Relaxed structures from a DFT study of interstitial Cu at the Cd core of the Frank partial of interstitial type in CdTe (F-43m)

They can include metastable forms and reference structures, such as a clean host or a free molecule. Learned potentials proposed many of the starting structures, and made any amorphous part.

The defect in the dipole's cell (Cd312CuTe312, charge +3), relaxed in r2SCAN:
625
Lattice="24.1519 -24.6526 0.0031 23.9229 24.6526 -0.1369 0 0 18.5481" pbc="T T T"
Te 33.355 -8.514 -0.059
Cd 28.064 -7.096 -0.051
Te 28.154 -4.235 -0.062
Cd 30.884 -3.402 -0.073
Te 31.046 -0.501 -0.081
Te 22.65 -0.447 -0.057
Cd 25.364 0.463 -0.062
Te 25.311 3.314 -0.074
Cd 28.011 4.254 -0.085
Te 41.373 5.027 -0.13
Cd 35.855 5.114 -0.059
Te 19.867 7.132 -0.074
Te 28.046 7.102 -0.092
Cd 22.585 8.01 -0.083
Cd 30.698 8.154 -0.088
Cd 38.521 9.321 -0.119
Te 30.767 11.01 -0.107
Te 14.641 11.632 -0.073
Cd 25.368 11.8 -0.104
Cd 33.302 12.347 -0.095
Cd 28.081 15.644 -0.117
Te 28.078 18.478 -0.129
Cd 25.427 -22.233 -0.008
Te 25.276 -19.41 -0.016
Cd 27.918 -18.436 -0.024
Te 19.999 -15.722 -0.012
Te 27.918 -15.618 -0.027
Cd 30.61 -14.774 -0.028
Te 14.7 -12.512 0.019
Te 30.625 -11.953 -0.039
Te 22.644 -11.828 -0.027
Cd 33.393 -11.38 -0.044
Cd 17.274 -11.243 -0.005
Cd 25.313 -10.845 -0.035
Te 9.519 -9.476 0.018
Te 17.375 -8.404 -0.008
Cd 12.067 -8.152 0.032
Te 25.366 -8.001 -0.043
Cd 19.954 -7.16 -0.027
Cd 6.768 -5.095 0.022
Te 19.987 -4.301 -0.031
Cd 22.658 -3.304 -0.046
Te 6.701 -2.278 0.006
Cd 4.04 -1.389 -0.003
Cd 17.065 0.307 -0.038
Te 17.019 3.319 0.009
Cd 19.741 4.249 -0.049
Te 11.857 8.553 0.018
Cd 14.695 8.756 -0.046
Te 12.235 -5.33 0.054
Cd 11.822 5.793 0.292
Cd 37.563 1.653 1.301
Cd 40.48 -1.408 1.882
Te 8.063 1.56 2.008
Te 40.242 -5.816 2.132
Te 43.077 -2.366 2.11
Cd 13.667 -1.024 2.09
Te 37.446 -9.067 2.234
Cd 43.002 -5.186 2.166
Te 16.021 -4.68 2.237
Te 32.182 -4.468 2.246
Cd 34.95 -3.868 2.173
Cd 8.055 -1.236 2.231
Te 35.186 -0.818 2.214
Te 26.816 -0.453 2.238
Cd 29.536 0.449 2.21
Te 40.254 1.352 2.168
Cd 5.363 2.395 2.181
Cd 45.458 2.379 2.17
Te 29.436 3.308 2.227
Te 12.859 4.104 2.231
Cd 23.895 4.229 2.248
Cd 32.086 4.343 2.226
Te 37.361 4.34 2.192
Cd 39.892 5.708 2.161
Te 23.964 7.078 2.235
Te 32.114 7.216 2.214
Cd 26.657 8.031 2.226
Cd 18.592 8.209 2.245
Cd 34.596 8.674 2.217
Te 26.733 10.875 2.213
Te 18.649 11.07 2.229
Te 34.711 11.511 2.206
Cd 21.377 11.857 2.221
Cd 29.389 11.914 2.211
Cd 13.347 12.706 2.246
Te 21.418 14.696 2.203
Te 29.462 14.761 2.197
Cd 24.108 15.603 2.201
Cd 16.103 16.007 2.187
Cd 32.048 15.974 2.2
Te 24.104 18.437 2.185
Cd 26.758 19.423 2.187
Cd 24.102 23.224 2.175
Te 24.164 -23.259 2.289
Te 21.366 -19.459 2.311
Te 29.196 -19.444 2.277
Cd 24 -18.425 2.301
Te 16.001 -16.125 2.317
Te 31.921 -15.748 2.28
Te 23.956 -15.601 2.297
Cd 18.599 -14.919 2.308
Cd 26.617 -14.632 2.286
Te 34.692 -12.354 2.3
Te 18.66 -12.088 2.307
Te 26.641 -11.8 2.284
Cd 13.304 -11.744 2.347
Cd 21.274 -10.931 2.291
Cd 29.342 -10.929 2.276
Te 21.329 -8.084 2.286
Te 29.389 -8.084 2.268
Cd 15.96 -7.534 2.281
Cd 32.137 -7.364 2.251
Cd 23.996 -7.081 2.275
Te 8.229 -5.853 2.313
Te 24.058 -4.228 2.264
Cd 18.577 -3.398 2.289
Cd 26.755 -3.31 2.251
Te 2.815 -2.395 2.328
Te 18.524 -0.514 2.284
Cd 21.224 0.469 2.258
Te 21.169 3.33 2.266
Cd 15.646 4.578 2.252
Cd 7.693 6.094 2.277
Te 15.841 7.498 2.26
Te 13.442 -8.913 2.366
Cd 10.807 -4.594 2.366
Cd 10.536 9.466 2.368
Te 10.87 -1.757 2.452
Cd 33.565 0.452 4.436
Cd 11.778 5.461 4.442
Cd 25.501 -22.239 4.546
Cd 36.177 -7.973 4.546
Te 36.167 -5.02 4.519
Cd 39.025 -4.905 4.505
Te 39.393 -2.108 4.456
Cd 44.318 -1.419 4.458
Te 30.914 -0.549 4.546
Te 3.991 1.444 4.483
Te 44.184 1.387 4.484
Cd 41.552 2.331 4.46
Cd 8.956 2.361 4.539
Te 33.511 3.348 4.539
Cd 28.016 4.255 4.542
Cd 35.859 4.985 4.492
Te 41.332 5.098 4.507
Te 28.053 7.102 4.54
Te 36.006 7.833 4.52
Cd 30.713 8.141 4.533
Cd 38.516 9.27 4.5
Te 22.686 10.86 4.537
Te 30.771 11 4.525
Cd 25.373 11.804 4.53
Cd 17.385 12.148 4.542
Cd 33.307 12.336 4.515
Te 25.434 14.645 4.515
Te 17.375 14.99 4.518
Cd 20.125 15.685 4.518
Cd 28.093 15.653 4.512
Te 20.123 18.511 4.494
Te 28.109 18.491 4.492
Cd 22.808 19.416 4.499
Te 22.798 22.25 4.478
Te 25.293 -19.416 4.606
Cd 20.058 -18.527 4.624
Cd 27.934 -18.438 4.595
Te 19.995 -15.721 4.629
Te 27.924 -15.616 4.596
Cd 30.611 -14.756 4.578
Cd 22.633 -14.657 4.615
Te 14.714 -12.553 4.644
Te 30.643 -11.931 4.591
Te 22.637 -11.827 4.613
Cd 33.403 -11.303 4.612
Cd 17.267 -11.233 4.613
Cd 25.308 -10.852 4.603
Te 17.358 -8.391 4.596
Te 33.395 -8.442 4.58
Te 25.355 -8.01 4.596
Cd 19.949 -7.177 4.602
Cd 28.054 -7.116 4.587
Cd 6.8 -5.064 4.607
Te 19.995 -4.317 4.587
Te 28.124 -4.257 4.574
Cd 14.701 -3.923 4.625
Cd 30.851 -3.449 4.563
Cd 22.662 -3.306 4.577
Te 6.824 -2.237 4.574
Cd 4.142 -1.374 4.611
Cd 36.785 -1.408 4.571
Te 22.663 -0.45 4.565
Cd 17.11 0.401 4.608
Cd 25.377 0.461 4.553
Te 25.319 3.312 4.563
Te 16.974 3.357 4.57
Cd 19.723 4.248 4.576
Te 8.969 5.167 4.601
Te 19.867 7.131 4.565
Cd 22.587 8.009 4.553
Te 11.839 8.31 4.618
Cd 14.647 8.718 4.563
Te 14.607 11.59 4.564
Te 9.517 -9.483 4.655
Cd 12.04 -8.105 4.68
Te 14.584 -1.068 4.678
Te 12.147 -5.275 4.752
Te 11.699 1.761 4.937
Cd 11.539 -1.096 5.08
Te 35.079 -0.895 6.749
Cd 43.018 -5.2 6.839
Te 43.147 -2.383 6.838
Cd 29.483 0.469 6.841
Te 40.296 1.336 6.793
Te 7.658 1.4 6.804
Cd 45.549 2.373 6.752
Cd 32.079 4.328 6.849
Cd 34.582 8.678 6.809
Te 26.732 10.874 6.848
Te 34.707 11.513 6.824
Cd 29.388 11.913 6.837
Te 21.418 14.69 6.834
Te 29.454 14.759 6.832
Cd 24.109 15.601 6.829
Cd 32.033 15.983 6.825
Te 24.12 18.436 6.807
Cd 26.778 19.425 6.806
Cd 24.129 23.236 6.766
Te 24.259 -23.245 6.884
Te 21.377 -19.469 6.929
Te 29.196 -19.4 6.925
Cd 24.007 -18.432 6.92
Te 31.903 -15.709 6.908
Te 23.964 -15.608 6.926
Cd 18.607 -14.889 6.945
Cd 26.629 -14.647 6.919
Te 34.694 -12.4 6.904
Te 18.65 -12.061 6.94
Te 26.639 -11.813 6.918
Cd 21.27 -10.925 6.932
Cd 29.338 -10.949 6.912
Te 37.443 -9.071 6.863
Te 21.319 -8.079 6.925
Te 29.38 -8.102 6.904
Cd 15.988 -7.595 6.94
Cd 32.125 -7.38 6.906
Cd 23.987 -7.08 6.911
Te 40.261 -5.85 6.857
Te 16.105 -4.747 6.923
Te 32.166 -4.491 6.881
Te 24.039 -4.227 6.904
Cd 34.935 -3.891 6.86
Cd 18.621 -3.383 6.904
Cd 26.737 -3.317 6.888
Te 2.846 -2.39 6.908
Te 18.565 -0.507 6.902
Te 26.781 -0.459 6.885
Cd 21.251 0.474 6.882
Cd 5.053 2.443 6.886
Te 21.163 3.335 6.892
Te 29.425 3.316 6.874
Cd 23.889 4.231 6.877
Te 37.345 4.501 6.886
Cd 39.93 5.776 6.851
Cd 7.707 6.15 6.906
Te 23.968 7.079 6.87
Te 32.112 7.203 6.853
Te 15.816 7.483 6.896
Cd 26.66 8.03 6.855
Cd 18.585 8.205 6.881
Cd 10.537 9.4 6.906
Te 18.639 11.065 6.863
Cd 21.372 11.849 6.853
Cd 13.34 12.703 6.88
Cd 16.107 15.973 6.856
Te 16.001 -16.072 6.976
Cd 13.308 -11.763 6.951
Te 13.454 -8.935 6.97
Te 8.168 -5.844 6.955
Cd 8.068 -1.41 6.963
Cd 40.557 -1.432 6.969
Cd 15.905 4.527 6.96
Cd 10.7 -4.519 7.085
Te 12.978 4.716 7.097
Te 10.745 -1.75 7.6
Te 12.005 2.137 7.644
Cd 37.779 1.943 7.854
Te 14.547 -0.91 8.815
Cd 9.206 2.526 8.806
Cd 44.459 -1.432 9.142
Te 44.333 1.374 9.097
Cd 41.699 2.242 9.058
Te 41.39 5.03 9.13
Cd 38.511 9.339 9.15
Cd 33.302 12.348 9.129
Cd 28.079 15.644 9.148
Te 28.074 18.478 9.139
Cd 22.848 19.406 9.136
Te 22.917 22.236 9.118
Te 25.271 -19.415 9.245
Cd 27.913 -18.441 9.244
Te 27.917 -15.622 9.244
Cd 30.609 -14.779 9.245
Cd 22.644 -14.662 9.245
Te 30.624 -11.957 9.234
Te 22.64 -11.832 9.245
Cd 33.393 -11.387 9.23
Cd 25.309 -10.854 9.235
Te 33.355 -8.52 9.215
Te 25.35 -8.012 9.228
Cd 36.135 -8.048 9.187
Cd 19.952 -7.159 9.245
Cd 28.048 -7.118 9.217
Te 36.086 -5.143 9.154
Cd 38.908 -4.94 9.166
Te 19.983 -4.3 9.242
Te 28.117 -4.257 9.208
Cd 14.681 -3.75 9.155
Cd 30.854 -3.483 9.21
Cd 22.653 -3.306 9.226
Te 38.97 -2.111 9.164
Te 30.846 -0.557 9.199
Te 22.643 -0.449 9.215
Cd 36.75 -0.348 9.169
Cd 17.068 0.306 9.233
Cd 25.354 0.463 9.204
Te 3.906 1.426 9.235
Te 25.307 3.313 9.2
Te 33.532 3.442 9.22
Cd 19.743 4.249 9.223
Cd 28.002 4.256 9.195
Cd 35.86 5.189 9.185
Te 9.048 5.265 9.216
Te 19.867 7.133 9.199
Te 28.045 7.102 9.178
Cd 22.586 8.011 9.186
Te 35.959 7.994 9.189
Cd 30.699 8.15 9.155
Cd 14.693 8.754 9.226
Te 22.679 10.862 9.175
Te 30.769 11.007 9.155
Te 14.64 11.63 9.196
Cd 25.367 11.801 9.165
Cd 17.42 12.161 9.191
Te 25.42 14.642 9.153
Te 17.402 14.998 9.18
Cd 20.152 15.682 9.163
Te 20.163 18.505 9.15
Cd 25.425 -22.239 9.256
Cd 20.088 -18.527 9.252
Te 20.006 -15.722 9.255
Te 14.694 -12.495 9.295
Cd 17.272 -11.237 9.267
Te 9.519 -9.475 9.271
Te 17.372 -8.399 9.266
Cd 12.068 -8.152 9.294
Te 12.236 -5.33 9.321
Cd 6.766 -5.097 9.288
Te 6.694 -2.28 9.276
Cd 4.03 -1.393 9.268
Te 17.021 3.318 9.282
Te 11.854 8.554 9.288
Cd 11.819 5.794 9.565
Cd 33.311 0.647 9.7
Cd 37.76 1.868 10.723
Te 8.058 1.558 11.281
Te 43.114 -2.371 11.434
Cd 40.507 -1.436 11.434
Cd 13.67 -1.022 11.361
Te 40.425 1.366 11.428
Te 29.188 -19.449 11.548
Te 37.442 -9.079 11.509
Te 29.362 -8.106 11.54
Cd 32.11 -7.415 11.533
Te 40.252 -5.822 11.485
Cd 43.019 -5.188 11.465
Te 16.02 -4.672 11.512
Te 32.139 -4.522 11.528
Te 24.046 -4.231 11.54
Cd 34.911 -3.966 11.465
Cd 26.743 -3.322 11.532
Cd 8.054 -1.239 11.499
Te 34.976 -0.924 11.472
Te 26.761 -0.463 11.534
Cd 21.225 0.469 11.535
Cd 29.452 0.454 11.526
Cd 5.356 2.391 11.455
Cd 45.49 2.386 11.46
Te 21.167 3.329 11.54
Te 29.423 3.314 11.517
Te 12.858 4.106 11.503
Cd 23.892 4.228 11.523
Cd 32.053 4.394 11.51
Cd 15.646 4.578 11.525
Cd 40.031 5.794 11.453
Te 23.962 7.077 11.505
Te 32.08 7.255 11.504
Te 15.841 7.498 11.532
Cd 26.653 8.033 11.495
Cd 18.592 8.208 11.521
Cd 34.512 8.775 11.48
Te 26.734 10.877 11.482
Te 18.649 11.069 11.514
Te 34.68 11.592 11.479
Cd 21.378 11.853 11.499
Cd 29.389 11.92 11.47
Cd 13.345 12.697 11.517
Te 21.422 14.692 11.49
Te 29.464 14.766 11.462
Cd 24.112 15.598 11.478
Cd 16.1 15.998 11.495
Cd 32.053 15.974 11.459
Te 24.112 18.432 11.469
Cd 26.766 19.419 11.464
Cd 24.114 23.22 11.478
Te 24.189 -23.263 11.569
Te 21.38 -19.457 11.579
Cd 24.015 -18.428 11.571
Te 16.024 -16.063 11.589
Te 31.917 -15.755 11.553
Te 23.956 -15.605 11.569
Cd 18.636 -14.89 11.579
Cd 26.617 -14.64 11.559
Te 34.688 -12.364 11.573
Te 18.666 -12.066 11.581
Te 26.631 -11.81 11.557
Cd 13.3 -11.719 11.618
Cd 21.283 -10.923 11.564
Cd 29.331 -10.949 11.551
Te 13.437 -8.891 11.64
Te 21.326 -8.078 11.56
Cd 15.96 -7.525 11.555
Cd 23.993 -7.083 11.55
Te 8.232 -5.852 11.579
Cd 10.809 -4.592 11.634
Cd 18.578 -3.395 11.564
Te 2.827 -2.399 11.612
Te 18.525 -0.512 11.559
Te 37.389 4.569 11.558
Cd 7.686 6.088 11.55
Cd 10.533 9.458 11.641
Te 10.872 -1.755 11.721
Te 39.03 -2.057 13.746
Cd 36.963 -0.188 13.664
Cd 11.775 5.46 13.715
Cd 25.502 -22.241 13.838
Cd 36.14 -8.016 13.823
Te 36.083 -5.11 13.802
Cd 38.897 -4.887 13.786
Te 6.837 -2.24 13.849
Cd 44.322 -1.441 13.803
Te 22.654 -0.451 13.85
Te 30.913 -0.54 13.835
Te 3.993 1.442 13.764
Te 44.237 1.374 13.775
Cd 41.622 2.325 13.798
Cd 8.953 2.359 13.812
Cd 37.352 2.481 13.827
Te 25.31 3.314 13.844
Te 16.972 3.358 13.844
Te 33.519 3.388 13.823
Cd 28.004 4.256 13.839
Te 41.402 5.097 13.79
Te 19.868 7.129 13.839
Te 28.034 7.104 13.818
Cd 22.588 8.007 13.828
Te 35.956 8.028 13.799
Cd 30.674 8.178 13.82
Cd 14.647 8.717 13.836
Cd 38.559 9.319 13.783
Te 22.691 10.857 13.813
Te 30.757 11.029 13.801
Te 14.606 11.588 13.839
Cd 25.378 11.802 13.804
Cd 17.382 12.153 13.826
Cd 33.285 12.375 13.806
Te 25.443 14.643 13.79
Te 17.374 14.996 13.822
Cd 20.124 15.686 13.803
Cd 28.102 15.652 13.785
Te 20.13 18.513 13.795
Te 28.119 18.489 13.768
Cd 22.818 19.411 13.784
Te 22.805 22.244 13.779
Te 25.289 -19.418 13.885
Cd 20.123 -18.508 13.909
Cd 27.932 -18.446 13.871
Te 20.011 -15.708 13.905
Te 27.915 -15.625 13.872
Cd 30.602 -14.776 13.854
Cd 22.649 -14.648 13.891
Te 14.71 -12.513 13.922
Te 30.624 -11.952 13.868
Te 22.641 -11.82 13.888
Cd 33.386 -11.344 13.891
Cd 17.275 -11.217 13.892
Cd 25.312 -10.848 13.879
Te 9.508 -9.45 13.934
Te 33.359 -8.489 13.86
Te 17.358 -8.378 13.872
Te 25.354 -8.006 13.871
Cd 19.952 -7.172 13.881
Cd 28.052 -7.112 13.864
Cd 6.811 -5.069 13.881
Te 19.995 -4.313 13.864
Te 28.122 -4.251 13.853
Cd 14.701 -3.917 13.901
Cd 30.852 -3.453 13.85
Cd 22.663 -3.307 13.86
Cd 4.157 -1.375 13.891
Cd 17.11 0.403 13.883
Cd 25.363 0.465 13.863
Cd 19.722 4.247 13.851
Te 8.965 5.165 13.874
Cd 35.692 5.271 13.86
Te 11.839 8.308 13.893
Cd 12.039 -8.092 13.959
Te 12.145 -5.263 14.027
Te 14.584 -1.063 13.95
Cd 33.545 0.466 14.068
Te 11.698 1.76 14.205
Cd 11.536 -1.097 14.351
Te 37.434 -9.079 16.141
Te 40.213 -5.78 16.124
Cd 42.981 -5.16 16.103
Cd 34.939 -3.9 16.128
Te 42.989 -2.341 16.114
Te 35.172 -0.888 16.126
Te 7.659 1.4 16.081
Te 40.245 1.389 16.067
Cd 45.541 2.376 16.071
Te 29.432 3.308 16.146
Cd 32.066 4.377 16.143
Te 37.371 4.446 16.07
Cd 39.972 5.762 16.11
Te 23.964 7.08 16.148
Te 32.087 7.244 16.125
Cd 26.654 8.033 16.141
Cd 34.532 8.745 16.145
Te 26.732 10.876 16.127
Te 18.644 11.061 16.137
Te 34.689 11.565 16.119
Cd 21.376 11.847 16.127
Cd 29.385 11.922 16.127
Te 21.427 14.687 16.11
Te 29.456 14.766 16.113
Cd 24.118 15.597 16.104
Cd 16.083 16.037 16.133
Cd 32.035 15.989 16.12
Te 24.132 18.432 16.087
Cd 26.789 19.423 16.083
Cd 24.148 23.241 16.052
Te 24.255 -23.241 16.175
Te 21.39 -19.465 16.228
Te 29.195 -19.4 16.203
Cd 24.018 -18.428 16.206
Te 16.01 -16.084 16.247
Te 31.903 -15.712 16.185
Te 23.965 -15.605 16.207
Cd 18.615 -14.889 16.221
Cd 26.629 -14.644 16.197
Te 34.695 -12.407 16.185
Te 18.654 -12.061 16.213
Te 26.637 -11.811 16.195
Cd 13.307 -11.748 16.242
Cd 21.274 -10.922 16.208
Cd 29.336 -10.946 16.188
Te 21.325 -8.076 16.202
Te 29.376 -8.099 16.18
Cd 15.989 -7.59 16.22
Cd 32.121 -7.378 16.179
Cd 23.993 -7.075 16.191
Te 8.171 -5.839 16.238
Te 16.104 -4.743 16.2
Te 32.166 -4.487 16.16
Te 24.049 -4.223 16.183
Cd 18.621 -3.382 16.182
Cd 26.748 -3.308 16.178
Te 2.86 -2.391 16.187
Cd 8.075 -1.409 16.24
Cd 40.354 -1.41 16.174
Te 18.561 -0.506 16.18
Te 26.807 -0.451 16.174
Cd 29.527 0.444 16.188
Cd 21.246 0.474 16.166
Cd 5.054 2.443 16.165
Te 21.159 3.335 16.169
Cd 23.884 4.232 16.16
Cd 15.903 4.528 16.235
Cd 7.707 6.146 16.182
Te 15.816 7.483 16.171
Cd 18.585 8.202 16.156
Cd 10.538 9.395 16.184
Cd 13.343 12.701 16.157
Te 13.452 -8.922 16.251
Cd 10.702 -4.515 16.366
Te 12.976 4.715 16.37
Te 10.753 -1.745 16.876
Te 12.005 2.134 16.912
Cd 37.577 1.673 17.049
Te 14.545 -0.91 18.092
Cd 9.209 2.526 18.08
Cd 33.728 0.539 18.311
Te 36.072 -5.139 18.437
Cd 38.883 -4.755 18.416
Cd 14.68 -3.751 18.434
Te 38.664 -1.935 18.372
Cd 44.42 -1.428 18.364
Cu 36.534 -0.274 18.43
Te 44.255 1.379 18.376
Cd 41.595 2.227 18.398
Te 33.532 3.419 18.434
Te 35.991 7.926 18.414
Te 25.424 14.641 18.431
Te 17.401 15.007 18.426
Cd 20.151 15.696 18.425
Te 20.151 18.519 18.397
Cd 22.838 19.412 18.4
Te 22.881 22.243 18.372
Cd 20.068 -18.528 18.537
Cd 22.638 -14.66 18.523
Cd 36.134 -8.036 18.462
Te 3.906 1.429 18.515
Te 9.051 5.265 18.492
Te 22.681 10.861 18.451
Cd 17.419 12.17 18.456
